Simulation summary

1. gallium aluminum antimonide Ga3AlSb4 in Amm2, uniaxial [001] strain of +1.2%: DFT-LDA (remark: without LO-TO splitting) highest zone-center phonon frequency 328 cm-1
2. Hg4STe3 in P3m1: DFT (PBEsol) (remark: without LO-TO splitting) highest zone-center phonon frequency 238 cm-1
3. PSeCl in P21/m: optB88-vdW (remark: without LO-TO splitting) highest zone-center phonon frequency 367 cm-1
4. intermetallic TaTiPd2 in P4mm: PET-MAD-S 1.6 (machine-learned potential) (remark: without LO-TO splitting) highest zone-center phonon frequency 253 cm-1
5. TiNbCN in P4/mmm, with the lattice vectors of ZrNbCN: PET-OMAD-S (machine-learned potential) (remark: without LO-TO splitting) highest zone-center phonon frequency 510 cm-1
6. cesium rubidium potassium bromide CsRbK2Br4 in P2/m: PET-OMat-S+D3(BJ) (machine-learned potential) (remark: without LO-TO splitting) highest zone-center phonon frequency 125 cm-1
7. magnesium aluminum telluride MgAl2Te4 in R-3m: PBEsol+D3 (remark: without LO-TO splitting) highest zone-center phonon frequency 407 cm-1
8. hafnium zirconium oxide Hf5ZrO3 in P31m: PET-OMat-S (machine-learned potential) (remark: without LO-TO splitting) highest zone-center phonon frequency 375 cm-1
9. intermetallic NiAu2 in I4/mmm: AM05 (remark: without LO-TO splitting) highest zone-center phonon frequency 220 cm-1
10. TaZrCN in Pmm2: HSE06 hybrid DFT (remark: without LO-TO splitting) highest zone-center phonon frequency 766 cm-1
11. Zn2SiGeSe6 in R3, uniaxial [0001] strain of +1.5%: optPBE-vdW (remark: without LO-TO splitting) highest zone-center phonon frequency 331 cm-1
12. Ni2GaSb in P-6m2: PET-OMat-S (machine-learned potential) (remark: without LO-TO splitting) highest zone-center phonon frequency 273 cm-1